Simulation summary

[HSE06 hybrid DFT] BaCa4Cu2N4 (P4/ncc), (100) surface, ending in half a plane of Ba over CaN, from the bulk band edges: EA = 1.2 eV
[r2SCAN meta-GGA] Al5 N3 O3 (Pmm2, No. 25), (010) slab, outermost layer AlN, subsurface AlN and O, from the bulk band edges: EA = 1.9 eV
[r2SCAN+U] CoSb2O6 (P42/mnm), (001) surface, ending in CoO2 over SbO2, from the bulk band edges: EA = 5.3 eV
[r2SCAN meta-GGA] Ba(ClO₄)₂·3H₂O (P6₃/m, No. 176), (0001) slab, outermost layer O, subsurface 3 O, from the bulk band edges: EA = 1.7 eV
[HSE06 hybrid DFT] HfTi2Ni4Sb4 (I-42m), (101) surface, ending in Sb over Ni, from the bulk band edges: EA = 4.1 eV
[HSE06 hybrid DFT] ordered CdTe₀.₂Se₀.₈ (P3m1, No. 156), (101̄0) slab, outermost layer Cd₅Se₅, subsurface Cd₅Te₂Se₃, from the bulk band edges: EA = 4.7 eV
[HSE06 hybrid DFT] K2MnF6 (P63mc), (10-10) surface, ending in half a plane of K over F, from the bulk band edges: EA = 3.3 eV
[r2SCAN+rVV10] Cd1 S1 (R3m, No. 160), (101̄4) slab, outermost layer Cd, subsurface Cd and S, from the bulk band edges: EA = 4.2 eV; vs measured: Cd1 S1 (P63mc): electron affinity = 4.6 eV
[HSE06 hybrid DFT] Bi1 Ni1 O6 Te1 (P3̄1c, No. 163), (101̄2) slab, outermost layer 2 O, subsurface 2 O and NiTe, from the bulk band edges: EA = 5.6 eV
[r2SCAN meta-GGA] trirutile Bi₂MgO₆, (201) slab, outermost layer O, subsurface Bi, O, O and Mg, from the bulk band edges: EA = 6.3 eV
[r2SCAN+rVV10] CH₅B₉Br₅Cs (P4/nmm, No. 129), (100) slab, outermost layer H, subsurface 2 Br and B, from the bulk band edges: EA = 3.1 eV
[HSE06 hybrid DFT] B1 Cr1 O4 Pb1 (Pnma, No. 62), (100) slab, outermost layer O (out of 3 O), subsurface B, 2 O (out of 3 O) and O, from the bulk band edges: EA = 3.5 eV
[r2SCAN meta-GGA] Ag2 Cd1 S3 Se1 Si1 (Cm, No. 8), (110) slab, outermost layer half a plane of Se, subsurface Cd, from the bulk band edges: EA = 4.2 eV
[r2SCAN meta-GGA] β-CuB₄O₇, (110) slab, outermost layer BO, subsurface 3 O, from the bulk band edges: EA = 5.5 eV
[r2SCAN meta-GGA] SrC2-II (C2/c), (11-1) surface, ending in Sr over C, from the bulk band edges: EA = 1.3 eV
[r2SCAN meta-GGA] Ba3 Mg1 O6 Pt1 (R3̄c, No. 167), (101̄1) slab, outermost layer Ba, subsurface O, from the bulk band edges: EA = 0.7 eV
[r2SCAN meta-GGA] Ag5 O4 P1 Se1 (P4/nmm, No. 129), (001) slab, outermost layer Se, subsurface 4 Ag, from the bulk band edges: EA = 4.8 eV
[r2SCAN meta-GGA] double perovskite La₂MgIrO₆, (010) slab, outermost layer half a plane of O, subsurface half a plane of O, La, O, MgIr, O, La and 2 O, from the bulk band edges: EA = 4.1 eV
[r2SCAN meta-GGA] K2AgF4 (P21/c), (11-1) surface, ending in KF over F, F, KF and 2 Ag, from the bulk band edges: EA = 4.4 eV
[HSE06 hybrid DFT] O8 Se1 Te3 (P1̄, No. 2), (101) slab, outermost layer O, subsurface O, Se, O, Te (out of Te₂O), TeO (out of Te₂O), 2 O, O, O and Te, from the bulk band edges: EA = 3.1 eV
[HSE06 hybrid DFT] stannite Cu₂CdSiTe₄ (I4̄2m, No. 121), (110) slab, outermost layer CdSiTe₂, subsurface Te, from the bulk band edges: EA = 3.9 eV
[r2SCAN meta-GGA] Cu1 O4 W1 (P1̄, No. 2), (110) slab, outermost layer O, subsurface WO, from the bulk band edges: EA = 6.1 eV
[HSE06 hybrid DFT] La1 P1 S1 Sr1 (R3m, No. 160), (112̄0) slab, outermost layer La1 P1 S1 Sr1, subsurface La1 P1 S1 Sr1, from the bulk band edges: EA = 2.8 eV
[r2SCAN+U] Mn2 Na14 O9 (P3̄, No. 147), (21̄1̄1) slab, outermost layer Na, subsurface Na and Na₃Mn, from the bulk band edges: EA = 1.1 eV